DFT results

DFT (PBEsol) gives wurtzite GaN alloyed with Yb at 33.3% of the cation sites (relaxed lattice parameters and positions (zero stress), one Ga$_{32}$Yb$_{16}$N$_{48}$ SQS, no configurational averaging) (remark: not checked against measurements) a κ$_{⊥}$ (static, perpendicular to c, fixed strain) of 11.19 and a low-frequency dielectric constant for E ∥ c, clamped cell of 14.08.

hybrid DFT (HSE06) gives wurtzite ZnO alloyed with Cd at 25% of the cation sites (relaxed lattice parameters and positions (zero stress), one Zn$_{36}$Cd$_{12}$O$_{48}$ SQS, no configurational averaging) (remark: not checked against measurements) a κ$_{⊥}$ (static, perpendicular to c, fixed strain) of 8.64 and a low-frequency dielectric constant for E ∥ c, clamped cell of 9.70.